DFT results

Crystal, System, Method, Remark, ETS − EIS without zero-point energy [eV]
H penetration into Pt(111), "2.1 H nm⁻², initial state: lowest-energy site ≤ 2.15 Å deep, final state: lowest-energy site 2.15–4.3 Å deep", RPBE on rescaled rev-vdW-DF2 geometries, "not checked against measurements; not the effective barrier, as the route passes a lower minimum that would trap the atom", 0.32
inward diffusion of O at the Si-terminated hexagonal MoSi2(10-11) surface, "1.4 O atoms/nm², from its most stable site up to 2.15 Å deep to that 2.15 to 4.3 Å deep", BEEF-vdW on rescaled rev-vdW-DF2 geometries, "not checked against measurements; a host atom moved far off its site; not the effective barrier, as the route passes a lower minimum that would trap the atom", 1.32
B migration toward the interior of NiSi at its Ni/Si-terminated (010) facet, "axis order b < a < c, 1.7 nm⁻² of B, most stable site (depth ≤ 2.15 Å) to most stable site (depth 2.15–4.3 Å)", r2SCAN+rVV10 on rescaled rev-vdW-DF2 geometries, "not checked against measurements; a host atom moved far off its site; metastable, as a structure with a displaced host atom lies over 1 eV lower; the saddle leads to a state with a displaced host atom; not the effective barrier, as the route passes a lower minimum that would trap the atom", 0.68
outward P diffusion at Mo(111), "θ = 1.9 P atoms nm⁻², segregation from the preferred site 2.15–4.3 Å deep to the preferred surface site", r2SCAN+rVV10 on rescaled rev-vdW-DF2 geometries, "not checked against measurements; run without spin, though it may be magnetic; metastable, as a structure with a displaced host atom lies over 1 eV lower; the saddle leads to a state with a displaced host atom; not the effective barrier, as the route passes a lower minimum that would trap the atom", 0.19